Formula, Symmetry, Functional, Remark, Result
Al2O3 with a Cd3Fe metal gate, -, DFT-r2SCAN, a learned potential made the glass; this method failed a lab check: effective work function on HfO₂, eWF 3.92 eV
hexagonal MoTe2(0001)/cubic CaTe(100) interface, -, r²SCAN+rVV10 with HSE06 band edges, -, valence band step from CaTe to MoTe2 -0.423 eV; conduction band step from CaTe to MoTe2 -1.24 eV
"P-62m Pt2Ge(10-10) on Fm-3m Cu(111), fit 3", -, r²SCAN+rVV10, -, W_sep 3.16 J/m2; shortest nearest-neighbour distance across the interface 2.42 Å; Φ(Pt2Ge) − Φ(Cu) 0.224 eV
rhombohedral RbLaS2(10-14)/cubic Ca3PN(110) interface, -, r²SCAN+rVV10 with HSE06 band edges, -, valence band step from Ca3PN to RbLaS2 -3.15 eV; conduction band step from Ca3PN to RbLaS2 -1.34 eV
cubic Xe(100)/cubic GeTe(100) interface, -, r²SCAN+rVV10 with HSE06 band edges, -, valence band step from GeTe to Xe -3.83 eV; conduction band step from GeTe to Xe 2.86 eV
monolayer CH stacked on monolayer MoO3, -, HSE06 with r²SCAN's spin-orbit shift, "unreliable, as it has next to no gap", calculated E_g(MoO3) 3.04 eV; calculated E_g(CH) 4.32 eV
ScPdSn, P-62c, DFT-r2SCAN, -, formation enthalpy -0.9 eV atom⁻¹
monolayer LaOCl stacked on monolayer Cu2WS4, -, r²SCAN+rVV10 with HSE06 band edges, -, conduction band step from Cu2WS4 to LaOCl 1.73 eV